{"formula": "Ba2ZnO2Br2", "sg": "No. 12", "xc": "HISS+SOC", "transverse speed of sound in a polycrystal [km/s]": 1.891, "elastic Debye temperature [K]": 215.2}
{"formula": "InAl3P3Sb", "sg": "P3m1", "xc": "HSE06", "transverse speed of sound in a polycrystal [km/s]": 3.341, "elastic Debye temperature [K]": 384.8}
{"formula": "Fe3Co4Ge2", "sg": "P-3m1", "xc": "PBEsol", "transverse speed of sound in a polycrystal [km/s]": 3.105, "elastic Debye temperature [K]": 462.8}
{"formula": "Sc4Cu3Ag", "sg": "No. 229", "xc": "PET-OMAD-S (machine-learned potential)", "transverse speed of sound in a polycrystal [km/s]": 2.583, "elastic Debye temperature [K]": 332.8}
{"formula": "BaMn2SbAs", "sg": "No. 107", "xc": "r2SCAN", "remark": "not the ground state; doubtful: it relaxed to a cell whose proportions differ from the given one's by over 8%", "transverse speed of sound in a polycrystal [km/s]": 1.953, "elastic Debye temperature [K]": 217.4}
{"formula": "In3Al2As4Sb", "sg": "Imm2", "xc": "PBEsol", "transverse speed of sound in a polycrystal [km/s]": 2.399, "elastic Debye temperature [K]": 265.1}
{"formula": "GaAlPN", "sg": "No. 25", "xc": "PBEsol", "transverse speed of sound in a polycrystal [km/s]": 4.063, "elastic Debye temperature [K]": 545.3}
{"formula": "Fe4Ni5", "sg": "No. 139", "xc": "PBEsol", "transverse speed of sound in a polycrystal [km/s]": 2.920, "elastic Debye temperature [K]": 441.7}
{"formula": "MgCd2Zn2S5", "sg": "No. 44", "xc": "HSEsol", "transverse speed of sound in a polycrystal [km/s]": 2.428, "elastic Debye temperature [K]": 290.2}
{"formula": "Y2Ag2SeS3", "sg": "No. 8", "xc": "PET-OMAD-S (machine-learned potential)", "transverse speed of sound in a polycrystal [km/s]": 2.055, "elastic Debye temperature [K]": 240.6}
{"formula": "HfTi2N", "sg": "No. 65", "xc": "HSE06", "transverse speed of sound in a polycrystal [km/s]": 3.701, "elastic Debye temperature [K]": 497.4}
{"formula": "Mg2Sn2P3As", "sg": "No. 5", "xc": "SOGGA", "transverse speed of sound in a polycrystal [km/s]": 2.528, "elastic Debye temperature [K]": 287.5}
{"formula": "LuInGa", "sg": "No. 187", "xc": "HSE06", "transverse speed of sound in a polycrystal [km/s]": 1.850, "elastic Debye temperature [K]": 219.9}
{"formula": "PbCr2O6", "sg": "No. 162", "xc": "PBEsol", "transverse speed of sound in a polycrystal [km/s]": 2.731, "elastic Debye temperature [K]": 395.4}
{"formula": "K3YLu2Te6", "sg": "C2/m", "xc": "SevenNet-0 (machine-learned potential)", "transverse speed of sound in a polycrystal [km/s]": 1.566, "elastic Debye temperature [K]": 158.2}
{"formula": "Nb2Ir3Pt3", "sg": "No. 69", "xc": "MACE-MPA-0 (machine-learned potential)", "transverse speed of sound in a polycrystal [km/s]": 2.877, "elastic Debye temperature [K]": 383.8}